First-principles data

With DLPNO-CCSD(T)/CBS//B3LYP-D4 plus ωB97M-V/SMD solvation with no outer waters, we obtain for the aqueous half-reaction [Pd(OH)4(H2O)2] + 2 H⁺ + 2 e⁻ ⇌ [Pd(OH)2(H2O)2] + 2 H2O (remark: the same calculation in ωB97M-V/SMD missed its lab check; the method's mean absolute error on like measurements is 0.29 V) a standard reduction potential E° versus the standard hydrogen electrode of 1.58 V.
With DFT (r2SCAN), we obtain for dissolved Cu in Zr (zirconium) (space group P63/mmc) (remark: this method missed its lab check; this route is in doubt) an activation energy for interstitial diffusion at equilibrium, referenced to the most stable site of 1.22 eV.
Calculations on H2O* + I* → HI* + OH* on Si-terminated NiSi2(111) with RPBE//rev-vdW-DF2 (remark: a lower minimum lies just before the saddle; no saddle was found on the path; the top lies below the separated reactants or products) yield an E_max(proposed path) − ΣE(separately adsorbed reactants) of 0.17 eV.
With LC-ωPBE-D3(BJ)/SMD//B3LYP-D4 with no outer waters, we obtain for the reaction [Mn(NH2OH)(H2O)5]²⁺ + NH2OH ⇌ [Mn(NH2OH)2(H2O)4]²⁺ + H2O in aqueous solution (ligand, in any protonation state: hydroxylamine) (remark: the same calculation in ωB97M-V/SMD missed its lab check; the method's mean absolute error on like measurements is 8.8 log units) a common logarithm of the equilibrium binding constant at 25 °C of 2.3.
With B2GP-PLYP-D3(BJ)//ωB97X-D3(BJ), we obtain for the gas-phase electron-impact dissociative ionization e + Pt(C2H4)(CO)2 → Pt(C2H4)(CO)⁺ + CO + 2e (remark: not checked against measurements) a 0 K thermochemical threshold energy of 9.87 eV.
Calculations on an In atom (bonded to 5 O; 2.62 Å from the defect) at interstitial H (charge +1; as a hydroxyl; nearest metals Ga at 2.4 Å, Ga at 2.6 Å, In at 2.6 Å, Ga at 2.8 Å and Ga at 2.9 Å) in amorphous In-Ga-Zn oxide (In:Ga:Zn = 1:4:1) with DFT (r2SCAN) (remark: not checked against measurements; a learned potential made the glass; includes a lasting rearrangement of the glass; without the cell's charged background, about 0.2 eV higher per unit of positive charge; with the core hole its sign may differ) yield an initial-state indium 1s core-electron binding energy minus its mean value in the film without defects of 0.04 eV and an In 1s BE shift (initial state only, same atom, defective minus pristine) of -0.25 eV.
With TASK on r²SCAN geometries, we obtain for R3m-phase InGaZnO4 doped on the Zn site at Ta/(Ta + Zn) = 25 at.% (3.1×10²¹ Ta atoms/cm³) (non-SOC calculation, crystal with distinct Ga and Zn layers, ordered array of charge-neutral dopants, local symmetry Cs, undoped lattice constants from r2SCAN) (remark: not checked against measurements; another form is close in energy, and other methods may prefer it; dopant states pin the Fermi level, so the carrier count is an estimate) a CBM shift upon doping, with host-core alignment of -0.296 eV, a band-unfolding weight of the CBM state of 96 %, a Ta contribution to the conduction band minimum of 2.4 % and a minority-minus-majority spin splitting of the conduction band minimum (CBM) of 0.203 eV.
Calculations on the gas-phase dissociative ionization e⁻ + CH2FCF3 → CH2FCF2 + F⁺ + 2 e⁻ (parent molecule: 1,1,1,2-tetrafluoroethane) with ωB97M-V//ωB97X-D3(BJ) yield a 0 K thermochemical threshold energy of 22.82 eV.